DFT results

[r2SCAN+SOC] Pd5Se2 (001) surface (space group C2/c, No. 15), 10.9 Å film: DOS within ~0.2 eV of EF = 0.429 states/eV per atom
[DFT (PBEsol)] rutile MoO2 (space group P42/mnm), (101) surface, 5.2 Å film: DOS within ~0.2 eV of EF = 0.421 states/eV per atom, max. atomic spin moment ms = 0.000 μB